First-principles data

r2SCAN+rVV10 run on monoclinic Ba1 Ca1 Se4 Sr2 [#10] finished: magnitude of e²qQ/h at the Ca site = 0.263 MHz, highest nuclear quadrupole resonance frequency of calcium = 0.056 MHz
r²SCAN run on tetragonal Cu1 Ga2 S4 [#111] finished: magnitude of e²qQ/h at the Ga site = 0.986 MHz, highest nuclear quadrupole resonance frequency of gallium = 0.548 MHz, zz component of the S electric-field-gradient tensor in its principal axis system = -6.97 ×10²¹ V/m², sulfur electric field gradient (EFG) asymmetry parameter = 0.69, magnitude of e²qQ/h at the S site = 11.7 MHz, highest nuclear quadrupole resonance frequency of sulfur = 6.30 MHz